DFT results

DFT-PBEsol predicts that barium cadmium tin oxide (BaCd3Sn2O8) (No. 6) has a Hill shear modulus of 30.93 GPa, a Young's modulus (Voigt–Reuss–Hill average) of 86.03 GPa, a Γ-point frequency of the computational cell's topmost phonon branch of 576.5 cm^-1, an enthalpy of mixing ΔH_mix from the Pbam end members Ba2SnO4 and Cd2SnO4 of 26.08 meV/atom, a ν (Hill average) of 0.391 and a speed of sound (longitudinal, polycrystalline) of 4.849 km/s.